Simulation summary

α-cristobalite SiO2(101) with 4.9 single silanols per nm², reaction O-AlMeCl* + N2O → O-AlCl(OMe)* + N2 (oxidant's insertion; following O-H* + AlMe2Cl → O-AlMeCl* + CH4; the grafted Al is bonded to one O and one OH of the surface), 1.63 nm² cell | transition-state theory on r2SCAN+rVV10 (remark: not checked against measurements) | log10 of the rate of crossing the barrier in s⁻¹ (from the gas at 1 Torr, per free site, 100 °C): -16.5 | log10 of the rate of crossing the barrier in s⁻¹ (from the gas at 1 Torr, per free site, 200 °C): -12.5 | log10 of the rate of crossing the barrier in s⁻¹ (from the gas at 1 Torr, per free site, 300 °C): -9.8 | log10 of the rate of crossing the barrier in s⁻¹ (from the gas at 1 Torr, per free site, 400 °C): -7.9 | log10 of the rate constant of crossing the barrier in s⁻¹ (from the adsorbed state, 100 °C): -10.1 | log10 of the rate constant of crossing the barrier in s⁻¹ (from the adsorbed state, 200 °C): -5.3
(110) surface of germanium with every outermost atom terminated by a single hydrogen atom, etch step Br2(g) → Br (on a further Ge) + Br (on the site's own Ge), with the surface's Ge-Ge and Ge-Ge parted, and Ge-H formed (the first reaction of Br2 near the Ge-Ge chain bond of (*Ge)(*GeH)2GeH), 1.36 nm² cell | transition-state theory on r2SCAN+rVV10 (remark: this method missed its lab check on barriers; another bond may react more easily) | log10 of the rate of crossing the barrier in s⁻¹ (from the gas at 1 Torr, per free site, 25 °C): -4.7 | log10 of the rate of crossing the barrier in s⁻¹ (from the gas at 1 Torr, per free site, 250 °C): -1.3 | log10 of the rate of crossing the barrier in s⁻¹ (from the gas at 1 Torr, per free site, 600 °C): 0.6 | log10 of the rate constant of crossing the barrier in s⁻¹ (from the adsorbed state, 25 °C): -0.1 | log10 of the rate constant of crossing the barrier in s⁻¹ (from the adsorbed state, 250 °C): 5.7 | log10 of the rate constant of crossing the barrier in s⁻¹ (from the adsorbed state, 600 °C): 8.8